DFT results

SiH3 on Co/Si-terminated CoSi(100)
functional: rev-vdW-DF2
Bader net charge Q_ads: 0.06 e
work function shift on adsorption at 1 adsorbate per 1.17 nm²: -0.02 eV
wavenumber of the stiffest harmonic adsorbate mode: 2101 1/cm

Mo(CH2CHCH2)3 adsorbed on Mo(110)
functional: rev-vdW-DF2
Bader net charge Q_ads: -2.20 e
work function shift on adsorption at 1 adsorbate per 1.75 nm²: -0.81 eV
wavenumber of the stiffest harmonic adsorbate mode: 3045 1/cm